Q: What does LAK on r2SCAN geometries give for a Zn atom (bonded to 4 O; 3.98 Å from the defect) at an O vacancy (charge +2; the missing O was bonded to 1 Ga and 2 Zn; nearest metals Zn at 1.8 Å, Ga at 1.9 Å, Zn at 2.2 Å, Ga at 3.1 Å and Zn at 3.4 Å) in a-Ga-Zn-O (cation ratio Ga:Zn = 1:2) (remark: such values missed their lab check; a learned potential made the glass; includes a lasting rearrangement of the glass)?
A: The ⁶⁷Zn NQCC (C_Q) is -13.5 MHz.

Task: estimate the DFT-r2SCAN result for a Zn atom (bonded to 4 O and 1 H; to 5 O without the defect; 1.79 Å from the defect) at an O vacancy holding one H (charge +1; as H on metal; the missing O was bonded to 2 In and 2 Zn; nearest metals Zn at 1.7 Å, Zn at 1.8 Å, In at 2.5 Å, In at 2.7 Å and Zn at 3.6 Å) in non-crystalline In–Ga–Zn oxide with [In]:[Ga]:[Zn] = 3:1:1 (remark: such values missed their lab check; a learned potential made the glass).
Answer: ⁶⁷Zn NQCC (C_Q) 18.4 MHz and η (EFG) 0.33